Within r²SCAN, In₃Nb₁₂Si in Pmmm is found to have a mean Bader basin volume (Nb) of 17.5 Å³, a mean Bader basin volume (In) of 20.7 Å³ and a mean Bader basin volume (Si) of 18.9 Å³. AtKO₆Sr₂ in R3̄ was studied in r²SCAN, where its mean Bader basin volume (K) equals 17.8 Å³, its mean Bader basin volume (Sr) equals 18.6 Å³, its mean Bader basin volume (At) equals 11.1 Å³ and its mean Bader basin volume (O) equals 16.6 Å³. Ag₃Ca₅ in P6₃/mcm was studied in r²SCAN, where its mean Bader basin volume (Ca) equals 18.4 Å³ and its mean Bader basin volume (Ag) equals 48.5 Å³. Within r2SCAN+rVV10, C₄H₁₂N₁₄O₂ in P2₁/c is found to have a mean Bader basin volume (C) of 5.3 Å³, a mean Bader basin volume (H) of 2.8 Å³, a mean Bader basin volume (O) of 15.6 Å³ and a mean Bader basin volume (N) of 13.7 Å³. Within r2SCAN+rVV10, hexagonal cadmium dihydroxide is found to have a mean Bader basin volume (Cd) of 14.7 Å³, a mean Bader basin volume (O) of 14.6 Å³ and a mean Bader basin volume (H) of 2.3 Å³. Within r²SCAN, AlMg₂Ni₂ in Immm is found to have a mean Bader basin volume (Mg) of 6.1 Å³, a mean Bader basin volume (Ni) of 25.9 Å³ and a mean Bader basin volume (Al) of 11.5 Å³. Within r²SCAN, AgCa₂Sr in P4/mmm is found to have a mean Bader basin volume (Sr) of 34.7 Å³, a mean Bader basin volume (Ca) of 31.8 Å³ and a mean Bader basin volume (Ag) of 47.0 Å³. Ba3CrSn2O9 in C2/m was studied in r2SCAN+U, where its mean Bader basin volume (Ba) equals 20.9 Å³, its mean Bader basin volume (Cr) equals 7.0 Å³, its mean Bader basin volume (Sn) equals 9.5 Å³ and its mean Bader basin volume (O) equals 12.5 Å³. Within r²SCAN, CaCoN in P4₂/mmc is found to have a mean Bader basin volume (Ca) of 12.6 Å³, a mean Bader basin volume (Co) of 18.0 Å³ and a mean Bader basin volume (N) of 14.0 Å³. CoSc₄Te in P2₁/m was studied in r²SCAN, where its mean Bader basin volume (Sc) equals 14.8 Å³, its mean Bader basin volume (Co) equals 31.2 Å³ and its mean Bader basin volume (Te) equals 37.4 Å³. Mg₂Ni₂Y₅ in Cmce was studied in r²SCAN, where its mean Bader basin volume (Y) equals 21.3 Å³, its mean Bader basin volume (Mg) equals 35.3 Å³ and its mean Bader basin volume (Ni) equals 26.8 Å³. BaSr₃Zn in C2/m was studied in r²SCAN, where its mean Bader basin volume (Ba) equals 47.2 Å³, its mean Bader basin volume (Sr) equals 43.3 Å³ and its mean Bader basin volume (Zn) equals 65.9 Å³. Within r²SCAN, Ga₂HfTi₂ in P4/mbm is found to have a mean Bader basin volume (Hf) of 19.6 Å³, a mean Bader basin volume (Ti) of 12.4 Å³ and a mean Bader basin volume (Ga) of 20.9 Å³. Ga₃La₂Rh₄Sn in P4̄m2 was studied in r²SCAN, where its mean Bader basin volume (La) equals 21.4 Å³, its mean Bader basin volume (Rh) equals 21.7 Å³, its mean Bader basin volume (Ga) equals 15.3 Å³ and its mean Bader basin volume (Sn) equals 20.1 Å³. Within r²SCAN, AuZn₅Zr₆ in Immm is found to have a mean Bader basin volume (Zr) of 16.6 Å³, a mean Bader basin volume (Au) of 25.8 Å³ and a mean Bader basin volume (Zn) of 19.8 Å³. AgLaPtSn₂ in P4/nmm was studied in r²SCAN, where its mean Bader basin volume (La) equals 23.9 Å³, its mean Bader basin volume (Pt) equals 26.4 Å³, its mean Bader basin volume (Ag) equals 22.6 Å³ and its mean Bader basin volume (Sn) equals 22.5 Å³. Within r²SCAN, InNi₅Se in P4/mmm is found to have a mean Bader basin volume (Ni) of 12.0 Å³, a mean Bader basin volume (In) of 14.3 Å³ and a mean Bader basin volume (Se) of 16.2 Å³. BiCdIO₂ in P2₁/m was studied in r2SCAN+rVV10, where its mean Bader basin volume (Bi) equals 21.1 Å³, its mean Bader basin volume (Cd) equals 16.9 Å³, its mean Bader basin volume (O) equals 14.1 Å³ and its mean Bader basin volume (I) equals 43.1 Å³. Within r2SCAN+rVV10, AsNa₂Rb in Pmmn is found to have a mean Bader basin volume (Rb) of 35.1 Å³, a mean Bader basin volume (Na) of 12.6 Å³ and a mean Bader basin volume (As) of 64.2 Å³. C3H9F5OSiTe in P21/c was studied in r2SCAN+rVV10, where its mean Bader basin volume (H) equals 6.9 Å³, its mean Bader basin volume (Si) equals 4.2 Å³, its mean Bader basin volume (C) equals 14.4 Å³, its mean Bader basin volume (O) equals 16.4 Å³, its mean Bader basin volume (Te) equals 7.8 Å³ and its mean Bader basin volume (F) equals 16.5 Å³. C₁₀H₈F₅O₄Re in P1̄ was studied in r2SCAN+rVV10, where its mean Bader basin volume (Re) equals 10.0 Å³, its mean Bader basin volume (H) equals 6.4 Å³, its mean Bader basin volume (C) equals 8.3 Å³, its mean Bader basin volume (O) equals 14.0 Å³ and its mean Bader basin volume (F) equals 14.8 Å³. Within r²SCAN, Ca3Pd2 in R-3 is found to have a mean Bader basin volume (Ca) of 16.6 Å³ and a mean Bader basin volume (Pd) of 39.8 Å³. Within r2SCAN+rVV10, BaBr₆KY in P3̄1c is found to have a mean Bader basin volume (K) of 22.5 Å³, a mean Bader basin volume (Ba) of 28.9 Å³, a mean Bader basin volume (Y) of 14.7 Å³ and a mean Bader basin volume (Br) of 44.7 Å³. C₃₄H₃₀O₈ in P1̄ was studied in r2SCAN+rVV10, where its mean Bader basin volume (C) equals 9.7 Å³, its mean Bader basin volume (H) equals 6.7 Å³ and its mean Bader basin volume (O) equals 16.3 Å³. InN₂SSc₄ in P6̄m2 was studied in r²SCAN, where its mean Bader basin volume (Sc) equals 10.4 Å³, its mean Bader basin volume (In) equals 32.1 Å³, its mean Bader basin volume (N) equals 15.3 Å³ and its mean Bader basin volume (S) equals 22.0 Å³. Within r²SCAN, InRhSn in I4/mmm is found to have a mean Bader basin volume (Rh) of 20.6 Å³, a mean Bader basin volume (In) of 21.3 Å³ and a mean Bader basin volume (Sn) of 21.4 Å³. Within r²SCAN, Pt₄Rh₃Ru in C2/m is found to have a mean Bader basin volume (Ru) of 13.4 Å³, a mean Bader basin volume (Rh) of 13.8 Å³ and a mean Bader basin volume (Pt) of 15.3 Å³. Within r2SCAN+rVV10, Se₃Sr in P2₁ is found to have a mean Bader basin volume (Sr) of 19.1 Å³ and a mean Bader basin volume (Se) of 31.7 Å³. Sr3SnS4 in Pmm2 was studied in r2SCAN+rVV10, where its mean Bader basin volume (Sr) equals 18.7 Å³, its mean Bader basin volume (Sn) equals 24.4 Å³ and its mean Bader basin volume (S) equals 33.3 Å³. Within r2SCAN+rVV10, AgBaS₂ in P4/mmm is found to have a mean Bader basin volume (Ag) of 22.4 Å³, a mean Bader basin volume (Ba) of 25.8 Å³ and a mean Bader basin volume (S) of 27.3 Å³. Cs₂NaSb₂Sc in Ibam was studied in r2SCAN+rVV10, where its mean Bader basin volume (Cs) equals 43.0 Å³, its mean Bader basin volume (Na) equals 10.9 Å³, its mean Bader basin volume (Sc) equals 14.1 Å³ and its mean Bader basin volume (Sb) equals 60.1 Å³. AlSiTe₃ in P3̄1m was studied in r2SCAN+rVV10, where its mean Bader basin volume (Al) equals 8.3 Å³, its mean Bader basin volume (Si) equals 16.2 Å³ and its mean Bader basin volume (Te) equals 40.4 Å³.